r²SCAN predicts that a (100)-oriented surface of Fe4ScSi2 (Pnnm) (outermost layer a half-occupied layer of Sc, subsurface Fe) has a WF of 3.74 eV.
r²SCAN with HSE06 band edges gives a carbon-site vacancy in Ho2Si4CN6 (P21/c) (in the growth environment that most promotes this defect) (remark: further charges may be stable) a defect formation energy E^f for a mid-gap Fermi level of 3.85 eV.
r²SCAN predicts that a (010)-oriented surface of perovskite RhLaO3 (outermost layer a half-occupied layer of Rh, subsurface O, from the bulk band edges) has an EA of 4.97 eV.
HSE06 gives Fe2TeSe (P4mm) a calculated electronic band gap of a single layer of 1.08 eV.
r²SCAN predicts that interstitial H next to interstitial H in diamond-cubic Ge (Fd-3m) has a binding energy E_b for H(i)⁻ + H(i)⁺ -> (H(i)-H(i))⁰ (isolated defects minus complex) of 2.03 eV.
HSE06 gives a (010)-oriented surface of LaAsS3 (Pna21) (outermost layer S, subsurface 2 S, from the bulk band edges) an EA of 4.24 eV.
r²SCAN predicts that a randomly substituted solid solution of Zn0.5Mg0.5V2O6 (C2/m) has a formation energy from the elements of -2.50 eV/atom.
r²SCAN with HSE06 band edges gives a fluorine-on-oxygen substitution in Li2O2 (P-62m) (4h site at (1/3, 2/3, 0.19), chemical potentials set by the decomposition phases) (remark: further charges may be stable) an energy of formation for net charge 0 with the electron chemical potential at the VBM of 0.87 eV and an energy of formation for net charge -1 with the electron chemical potential at the VBM of 2.20 eV.
r²SCAN+rVV10 gives InZnMgCl5 (C2/c) a formation energy from the elements of -1.60 eV/atom.
r²SCAN predicts that a (11-20)-oriented surface of TeO3 (R-3c) (outermost layer 2 O, subsurface O) has an O surface-atom displacement along the outward normal, referenced to the slab center of 0.49 Å.
r²SCAN gives a (101)-oriented surface of Nb5Ba2O9 (P4/mmm) (outermost layer a half-occupied layer of O, subsurface a half-occupied layer of Nb2O2, 2 O and BaNbO) a WF of 3.38 eV.
HSE06 predicts that Si on As's site next to a vacancy of As in cubic BAs (F-43m) (remark: Si_As–v_As(-2) can rearrange into a lower defect; another spin is within 0.1 eV) has a total magnetization for charge state q = -2 of 0 μ_B.
r²SCAN+U predicts that the (10-1) surface of CaLaCrWO6 (Pc) (ending in half a plane of O over 2 O, O, CaLaCrW, O and 2 O, from the bulk band edges) has an EA of 3.10 eV.
HSE06 predicts that ZnLiI3 (P-1) has a calculated electronic band gap of a single layer of 4.49 eV.
r²SCAN+rVV10 with HSE06 band edges predicts that a tellurium-site vacancy in BeCdTe2 (I-42d) (remark: further charges may be stable) has a zero-phonon transition energy for electron capture by the q = +2 defect of 1.80 eV, a lattice relaxation energy for electron capture by the +2 charge state of 0.86 eV, a ⟨ħω⟩ (e⁻ capture, initial q = +2) of 10 meV, a lower bound on the HR factor for electron capture at charge +2 of 87.4, a classical electron capture barrier ΔE_b (initial charge +2) of 0.26 eV and a free-to-bound emission peak (radiative electron capture, initial q = +2) of 0.94 eV.
r²SCAN+rVV10 with HSE06 band edges gives a nickel-on-indium substitution in In2Ba4Te2Se5 (P4/mbm) a N_unpaired (q = 0) of 3, a N_unpaired (q = -1) of 2 and a N_unpaired (q = -2) of 1.
r²SCAN predicts that a (10-11)-oriented surface of Au2MgScSi2 (P-6m2) (outermost layer Sc, subsurface Si) has a WF of 3.36 eV.
HSE06 predicts that a defect pair of a tungsten-on-hafnium substitution and an oxygen-site vacancy in ZrHfO4 (Pc) (ordered alloy) (remark: some electrons of W_Hf–v_O(-3) may be the host's own) has a trap level E_t − E_v (2-/3-) of 4.93 eV and a trap depth E_c − E_t (2-/3-) of 0.65 eV.
r²SCAN gives BiCaO3 (P21/c) a formation energy from the elements of -2.00 eV/atom.
r²SCAN with HSE06 band edges predicts that a nitrogen-on-oxygen substitution in La2O6S (C2/c) (on the 8f position with (x, y, z) = (0.09, 0.37, 0.79)) has a N_unpaired (q = +3) of 0.00, a N_unpaired (q = +2) of 1, a N_unpaired (q = +1) of 0.00, a N_unpaired (q = 0) of 1 and a N_unpaired (q = -1) of 0.00.
r²SCAN predicts that germanium dissolved at low concentration in Mn12Tm (I-4m2) (remark: it replaces Mn; with a chemical potential of 0.0 eV for the replaced atom) has a solution enthalpy referenced to the pure solute element of -0.60 eV.
HSE06 predicts that Zn vacancy in LaZnPO (P4/nmm) (remark: further charges may be stable) has a trap level E_t − E_v (2+/0) of 0.10 eV, a trap depth E_c − E_t (2+/0) of 1.33 eV, a trap level E_t − E_v (0/2-) of 0.30 eV and a trap depth E_c − E_t (0/2-) of 1.13 eV.
r²SCAN+rVV10 predicts that the (001) surface of BaZnS2 (Pnma) (ending in S over Ba) has a surface formation energy of 0.74 J/m2.
r²SCAN with HSE06 band edges predicts that a potassium-on-rubidium substitution in Mg3Rb4H10 (Cmce) (8f position, fractional coordinates 0, 0.04, 0.36, with the compound's decomposition products as reservoirs) has a defect formation energy E^f for a mid-gap Fermi level of 0.08 eV.